DFT results

With revPBE, we obtain for Ge3C [P-4m2] a density of states within about 0.2 eV of the Fermi level of 0.108 states/eV per atom, a shear modulus (Hill average) of 58.23 GPa, a Young's modulus (Hill average) of 141.0 GPa, an elastic constant C11 of 149.2 GPa, an elastic constant C12 of 41.66 GPa and an elastic constant C13 of 48.69 GPa. With rVV10, we obtain for L10 PdAu a resistivity times mean free path, ρλ (along c) of 13.01 10⁻¹⁶ Ω m².